Crystal & Symmetry & Case & Theory & Result \\
\hline
Pt5InBi & P4/mmm & - & r²SCAN+SOC & N(E) within ~0.4 eV of E$_{F}$ 0.381 states/eV per atom \\
Mg-La-Zn-In compound MgLa$_{2}$Zn$_{3}$In$_{4}$ & P$\bar{4}$m2, no. 115 & neutral V$_{\mathrm{In}}$ center (site 1 of 3), 30-atom cell & r²SCAN+D3(BJ)-ATM & N(E) within ~0.4 eV of E$_{F}$ 0.365 states/eV per atom \\
Zn$_{2}$Au$_{10}$Ga$_{9}$Sb$_{9}$ (zinc gold gallium antimonide) & Cm, no. 8 & middle pair & DFT (r2SCAN) & N(E) within ~0.4 eV of E$_{F}$ 0.346 states/eV per atom \\
Sc-Co-Ni compound Sc$_{5}$Co$_{4}$Ni & P4/mmm, no. 123 & Zn$_{\mathrm{Co}}$ center (site 1 of 2), 1 in 16 & DFT-PBEsol & N(E) within ~0.4 eV of E$_{F}$ 0.594 states/eV per atom; electron spin polarization in an energy window around E$_{F}$ 9.12 %; M$_{tot}$ per cell 4.399 μ_B; maximum local spin moment 0.531 μ_B \\
CaCo$_{2}$B$_{2}$N & I4/mmm, no. 139 & - & DFT (r2SCAN) & N(E) within ~0.4 eV of E$_{F}$ 0.475 states/eV per atom; electron spin polarization in an energy window around E$_{F}$ -58.66 %; maximum local spin moment 0.641 μ_B \\
AuCu & Pmma & - & hybrid DFT (HSE06) & N(E) within ~0.4 eV of E$_{F}$ 0.220 states/eV per atom \\
Zr2WTi2C5 & R3m & Ta substituting for Zr (site 1 of 2), 1 in 8 & r²SCAN+SOC & N(E) within ~0.4 eV of E$_{F}$ 0.251 states/eV per atom \\
La-Au-Zn compound La$_{2}$Au$_{3}$Zn$_{6}$ & P31m, no. 157 & neutral Au$_{\mathrm{La}}$ center, 33-atom cell & hybrid DFT (HSE06) & N(E) within ~0.4 eV of E$_{F}$ 0.422 states/eV per atom \\